Cd3MgSe3Te (P3m1) was studied in r2SCAN-L, where its formation energy per atom equals -0.79 eV per atom. Ag3P11 (Cm, no. 8) was studied in PET-OMat-S (machine-learned potential), where its formation energy per atom equals -0.05 eV per atom. Within TM, LiZrIrPb (F-43m) is found to have a formation energy per atom of -0.52 eV per atom. Within vdW-DF3-opt1, Hf3ZrN4 (Cmmm, no. 65) is found to have a formation energy per atom of -2.02 eV per atom. Pt3S5O (R3, no. 146) was studied in LDA (remark: doubtful: it includes the strain energy of another functional's geometry), where its formation energy per atom equals -0.54 eV per atom. Within PBEsol, LaGa6Si (P4/mmm, no. 123) is found to have a formation energy per atom of -0.28 eV per atom. Within LDA, In2Al2NSb3 (Amm2, no. 38) is found to have a formation energy per atom of -0.12 eV per atom. Within r2SCAN, BaRh2Ge2 (I4/mmm, no. 139) is found to have a formation energy per atom of -0.83 eV per atom. Within PET-OMat-S (machine-learned potential), Zr2GaSi2 (C2/c, no. 15) is found to have a formation energy per atom of -0.67 eV per atom. SrZrCu2Zn2 (P-3m1, no. 164) was studied in PET-OMAD-S (machine-learned potential), where its formation energy per atom equals -0.20 eV per atom. BaAg2PtAu (I4mm, no. 107) was studied in optB88-vdW, where its formation energy per atom equals -0.45 eV per atom. Within PET-OMAD-S (machine-learned potential), PdGa7 (Fm-3m, no. 225) is found to have a formation energy per atom of -0.07 eV per atom. W3TiN4 (P3m1, no. 156) was studied in vdW-DF2 (remark: doubtful: it includes the strain energy of another functional's geometry), where its formation energy per atom equals -0.55 eV per atom. Within RPA@r2SCAN, PdSnS4 (C2/m, no. 12) is found to have a formation energy per atom of -0.46 eV per atom. Within LDA, Pb2Cd2S3Te (Cm) (remark: doubtful: it relaxed to a cell whose proportions differ from the given one's by over 8%) is found to have a formation energy per atom of -0.50 eV per atom. Cu2ZnSnSeS3 (Cm) was studied in PBEsol, where its formation energy per atom equals -0.46 eV per atom. Ca2CdO3 (Immm, no. 71) was studied in PBEsol, where its formation energy per atom equals -2.40 eV per atom. Within r2SCAN+D3(BJ)-ATM, CaCd2GeSi (I4mm, no. 107) is found to have a formation energy per atom of -0.24 eV per atom. La2AgSi (Fm-3m, no. 225) was studied in HSE06 (remark: doubtful: it includes the strain energy of another functional's geometry), where its formation energy per atom equals -0.48 eV per atom. Ba2Ag2CoO2Se2 (I4/mmm, no. 139) was studied in mBEEF (remark: doubtful: it includes the strain energy of another functional's geometry), where its formation energy per atom equals -1.40 eV per atom. ScPt2Si2 (C2/m) was studied in MACE-MPA-0 (machine-learned potential), where its formation energy per atom equals -0.95 eV per atom. Ti3RhZn2 (P4mm) was studied in vdW-DF3-opt1, where its formation energy per atom equals -0.39 eV per atom. Within HSE06, Y2Mn2Ga (Cmmm, no. 65) is found to have a formation energy per atom of 0.66 eV per atom. Pd3AgCu2 (P-3m1) was studied in AM05 (remark: doubtful: it includes the strain energy of another functional's geometry), where its formation energy per atom equals -0.06 eV per atom.